Crystal & System & Method & Remark & Minimum removal energy over the sites sampled, any ligands coming from the surface [eV] \\
\hline
Cu(110) + 2.8 Cl/nm² (adsorbed on the bare surface) & removal of one surface atom as CuCl(g), 0.72 nm² cell & r2SCAN+rVV10 & not checked against measurements; an upper bound & 4.42 \\
initially bare Si0.5Ge0.5(100), with buckled dimers (p(2×2)), after adsorbing 0.8 HCl per nm² & removal of one surface atom as GeH(g), 1.23 nm² cell & RPBE//r2SCAN+rVV10 & not checked against measurements; an upper bound; one random arrangement of the alloy & 4.86 \\
wurtzite ZnO(0001) slab prefluorinated with 5.6 bridge-site F/nm² and then modified by substituting 2 F for each of 1.8 O/nm² & removal of one surface atom as ZnF2(g), 1.08 nm² cell & RPBE//r2SCAN+rVV10 & not checked against measurements; a rebuilt layer, which a real surface needn't reach; an upper bound; the polar slab has an unscreened field & 2.23 \\
H-terminated Si(111) surface, one H atop each top Si atom, after F substitution of 2.6 H nm⁻² & removal of one surface atom as SiF(g), 1.15 nm² cell & HSE06//r2SCAN+rVV10 & not checked against measurements; an upper bound & 6.24 \\
Mo(100) + 15.2 S/nm² (adsorbed on the bare surface) & removal of one surface atom as Mo(g), 0.79 nm² cell & r2SCAN+rVV10 & not checked against measurements; a rebuilt layer, which a real surface needn't reach; an upper bound; r2SCAN+rVV10's magnetism here may be an artefact & 7.13 \\
Cl-covered InP(110) at a coverage of 1.4 Cl atoms/nm², starting from the clean surface & removal of one surface atom as InCl(g), 1.47 nm² cell & r2SCAN+rVV10 & not checked against measurements; an upper bound & 2.83 \\
W(110) + 4.7 H/nm² (adsorbed on the bare surface) & removal of one surface atom as W(g), 0.85 nm² cell & rev-vdW-DF2//r2SCAN+rVV10 & not checked against measurements; an upper bound & 10.18 \\
initially bare amorphous InGaZnO4, after adsorbing 6.0 HBr per nm² & removal of one surface atom as H2O(g), 1.16 nm² cell & RPBE//r2SCAN+rVV10 & not checked against measurements; a rebuilt layer, which a real surface needn't reach; an upper bound; one patch of a glass that a learned potential made & 0.81 \\
H-covered bixbyite In2O3(111) (10.1 H/nm², initially bare) & removal of one surface atom as H2O(g), 1.78 nm² cell & RPBE//r2SCAN+rVV10 & not checked against measurements; a rebuilt layer, which a real surface needn't reach; an upper bound; electrons probably enter the slab's conduction band, so it's sensitive to the cell and method & 0.23 \\
initially bare amorphous HfO2, after adsorbing 15.1 HF per nm² & removal of one surface atom as H2O(g), 1.20 nm² cell & rev-vdW-DF2//r2SCAN+rVV10 & not checked against measurements; a rebuilt layer, which a real surface needn't reach; an upper bound; one patch of a glass that a learned potential made & 0.80 \\
initially bare CoSi2(111), ending in a Si-Co-Si trilayer, after adsorbing 8.2 F per nm² & removal of one surface atom as CoF3(g), 1.10 nm² cell & rev-vdW-DF2//r2SCAN+rVV10 & not checked against measurements; an upper bound & 9.15 \\
α-Al2O3(0001) (initially bare) at a coverage of 7.3 HBr/nm² & removal of one surface atom as AlBr3(g), 1.37 nm² cell & RPBE//r2SCAN+rVV10 & not checked against measurements; a rebuilt layer, which a real surface needn't reach; an upper bound & -0.18 \\
Al(110) + 17.8 Br/nm² (adsorbed on the bare surface) & removal of one surface atom as AlBr3(g), 0.90 nm² cell & r2SCAN+rVV10 & not checked against measurements; a rebuilt layer, which a real surface needn't reach; an upper bound & -0.91 \\
AlN(10-10), with one F on each top Al and one H on each top N, after adsorbing 1.1 HF per nm² & removal of one surface atom as AlF3(g), 0.93 nm² cell & RPBE//r2SCAN+rVV10 & not checked against measurements; an upper bound & 2.84 \\
Ru(0001) + 4.0 N/nm² (adsorbed on the bare surface) & removal of one surface atom as Ru(g), 0.76 nm² cell & r2SCAN+rVV10 & not checked against measurements; an upper bound & 8.99 \\
HCl/TiO2(110) (rutile, 5.2 molecules nm⁻² adsorbed on the clean surface) & removal of one surface atom as H2O(g), 1.15 nm² cell & r2SCAN+rVV10 & not checked against measurements; a rebuilt layer, which a real surface needn't reach; an upper bound; sensitive to the slab's thickness & 1.30 \\
Pt(111) + 5.0 I/nm² (adsorbed on the bare surface) & removal of one surface atom as PtI4(g), 0.80 nm² cell & rev-vdW-DF2//r2SCAN+rVV10 & not checked against measurements; an upper bound; r2SCAN+rVV10's magnetism here may be an artefact & 7.96 \\
Br-covered NiAl(110) at a coverage of 8.7 Br atoms/nm², starting from the clean surface & removal of one surface atom as NiBr2(g), 0.92 nm² cell & r2SCAN+rVV10 & not checked against measurements; an upper bound & 4.23 \\